{"formula": "CaMg₅Se₆", "sg": "C2/m", "case": "neutral selenium vacancy (site 1 of 2), relative to the pure elements, supercell of 36 atoms", "xc": "HSE06", "remark": "doubtful: it includes the strain energy of another functional's geometry", "E_form [eV]": 4.39}
{"formula": "W₂MoAl₃N₆", "sg": "P3m1", "case": "neutral nitrogen vacancy (site 2 of 6), relative to the pure elements, supercell of 48 atoms", "xc": "PET-OMat-S (machine-learned potential)", "E_form [eV]": 2.11}
{"formula": "Nb₂CrFe₃", "sg": "R3̄m", "case": "neutral chromium vacancy, relative to the pure elements, supercell of 24 atoms", "xc": "r2SCAN", "remark": "doubtful: the cells may be in different spin or electronic states, so their differences needn't come from the stated change", "E_form [eV]": -1.25}
{"formula": "PbFe2P4O14", "sg": "P-1", "case": "neutral O vacancy (site 5 of 7), 42-atom cell, from the pure elements", "xc": "r2SCAN+rVV10", "remark": "not the ground state", "E_form [eV]": 4.45}
{"formula": "YbPb", "sg": "P4/mmm", "case": "neutral Pb vacancy, 32-atom cell, Pb-rich", "xc": "BEEF-vdW", "remark": "doubtful: it includes the strain energy of another functional's geometry", "E_form [eV]": 1.23}
{"formula": "MgAg₆Al", "sg": "P6̄m2", "case": "neutral silver vacancy (site 2 of 2), relative to the pure elements, supercell of 24 atoms", "xc": "r2SCAN+rVV10", "remark": "doubtful: it includes the strain energy of another functional's geometry", "E_form [eV]": 0.97}
{"formula": "La₂Rh₃ZnSi₄", "sg": "P4̄m2", "case": "neutral silicon vacancy (site 2 of 3), relative to the pure elements, supercell of 40 atoms", "xc": "r2SCAN+SOC", "remark": "doubtful: it includes the strain energy of another functional's geometry", "E_form [eV]": 1.95}
{"formula": "VMoIr₆", "sg": "P6̄m2", "case": "neutral oxygen in an interstitial position, relative to the pure elements, supercell of 24 atoms", "xc": "r2SCAN", "E_form [eV]": 1.75}